First-principles data

- m-HfO2, interstitial Mo atom (Mo_i), in its lowest form at each charge: HSE (remark: the supercell may bias an open shell's anisotropy; not checked against measurements) lowest principal value of the defect elastic dipole, q = +1, Fermi energy at the valence-band maximum (expansion positive) 12.1 eV, middle principal elastic dipole moment at charge +1, Fermi level at VBM (sign convention: positive expands the crystal) 15.8 eV, maximum eigenvalue of the elastic dipole tensor P_ij for q = +1 and E_F = E_VBM (positive = expansive) 25.3 eV
- 4H-SiC (P63mc), H–O complex (H_i–O_i), in its lowest form at each charge: r²SCAN (remark: not checked against measurements) lowest principal value of the defect elastic dipole, q = -1, Fermi energy at the valence-band maximum (expansion positive) 8.9 eV, middle principal elastic dipole moment at charge -1, Fermi level at VBM (sign convention: positive expands the crystal) 13.3 eV, maximum eigenvalue of the elastic dipole tensor P_ij for q = -1 and E_F = E_VBM (positive = expansive) 32.1 eV